First-principles data

compound & symmetry & system & functional & remark & solution energy E_sol excluding zero-point energy [eV] & ZPE-corrected solution energy (ZPE from r2SCAN) [eV] \\
\hline
RuSi & Pm-3m & O trapped at a vacancy of Si, O next to 1 Si, including the vacancy's formation, O taken from O2 gas, removed Si referred to the pure element & PBEsol on rescaled r2SCAN geometries & not checked against measurements & 1.54 & 1.58 \\